Within MACE-MPA-0 (machine-learned potential), B$_{6}$NP$_{4}$As (P3m1) is found to have an atomic volume of 11.2 Å3/atom.